| crystal | symmetry | case | theory | remark | result |
|---|---|---|---|---|---|
| monoclinic HfO2 | P21/c | W on Hf's site next to interstitial H, net spin 1 μB at charge +2 and 2 μB at charge +1, in a metastable form at charge +1 | r²SCAN + one-dimensional multiphonon theory with HSE06 coupling | the spin is unsure; the pair isn't bound at some charges; from an extrapolated curve; other routes probably dominate; such values missed their lab check badly, and real capture can be far faster | direct MPE electron capture cross section at room temperature (initial charge +2) 5.3e-17 cm² |
| reaction TiCpCl3* + H* → TiCpCl2* + HCl* on Si/Ti-terminated Ti5Si3(0001) | - | - | harmonic transition-state theory on optB88-vdW//rev-vdW-DF2 | the same calculation in rev-vdW-DF2 missed its lab check on barriers; the program warned about an electronic state; the path's real top is probably higher; only an estimate, as no saddle converged | log10 of the forward rate constant in site⁻¹ s⁻¹ at 200 °C and unit coverages -4.7; log10 of the forward rate constant in site⁻¹ s⁻¹ at 300 °C and unit coverages -1.4; log10 of the forward rate constant in site⁻¹ s⁻¹ at 400 °C and unit coverages 0.9 |
| a single Re adatom on graphene | - | - | transition-state theory on r²SCAN+rVV10 | this method missed its lab check on barriers; functionals disagree on its spin; the prefactor is assumed, and may be tenfold off; only a scale, as the barrier is under 3 kT | rate constant k_hop(25 °C) per path, easiest direction 6.2e+12 s⁻¹; rate constant k_hop(100 °C) per path, easiest direction 7.8e+12 s⁻¹; rate constant k_hop(250 °C) per path, easiest direction 1.1e+13 s⁻¹; rate constant k_hop(400 °C) per path, easiest direction 1.4e+13 s⁻¹ |
| ZB InP | - | complex formed by Mg substituting for In and O substituting for P, charge state 0, C_3v symmetry | PBEsol at r²SCAN's lattice | - | bond length r(Mg–O) at the defect centre (64-site cell, one-point Brillouin-zone sampling) 2.106 Å |
| polar orthorhombic (Pca21) HfO2 with In on 6.25% of the cation sites and compensating vacancies on 1.56% of the O sites | - | (111) film at 0% biaxial strain, one quasi-random Hf30In2O63 cell, lowest unconstrained path found for polarization reversal in 32 formula units | r²SCAN+rVV10 | not checked against measurements | polarisation switching barrier 56.7 meV per formula unit |
| AuAl₂ | Fm-3m | phosphorus trapped by the aluminum vacancy, P adjacent to 4 Au and 6 Al | RPBE on rescaled r²SCAN geometries | not checked against measurements; the lowest interstitial has a host atom off its site, which may take a high barrier to reach; in the undisturbed crystal it would dissolve less, bind to vacancies more strongly and perhaps move faster | interstitial P–vacancy binding energy without zero-point correction (positive = attractive) 1.97 eV; trapping energy of interstitial phosphorus at the vacancy (positive if trapping is favourable, including r2SCAN zero-point energy) 1.97 eV |
| ScAl | Pm-3m | Ca diffusion via vacancies, begun from Ca on an Al site and an Al vacancy, lowest pair configuration with Ca relocated to an Sc site | r2SCAN | - | q_Bader(Ca) at the transition state 1.08 e; magnetic moment of Ca at the transition state 0 Bohr magnetons; saddle-point relaxation volume 29.1 Å3; shortest Ca-Sc interatomic distance at the saddle point 3.01 Å; shortest Ca-Al interatomic distance at the saddle point 3.24 Å |
| alpha-quartz SiO₂ | P3₂21 | complex formed by Al substituting for Si and Na at an interstitial site, energetically preferred configuration in each charge state | HSE06 | not checked against measurements | formation energy change ΔE_form of the defect in charge state 0 for a -1.5% hydrostatic change in cell volume 81 meV; formation energy change ΔE_form of the defect in charge state 0 for a +1.5% hydrostatic change in cell volume -76 meV; ΔE_form (-2% biaxial strain, (001) plane, q = 0) 260 meV; ΔE_form (+2% biaxial strain, (001) plane, q = 0) -227 meV; change in defect formation energy at -1% strain under uniaxial stress along [100] for charge state 0, most favorable orientation 49 meV; change in defect formation energy at +1% strain under uniaxial stress along [100] for charge state 0, most favorable orientation -82 meV |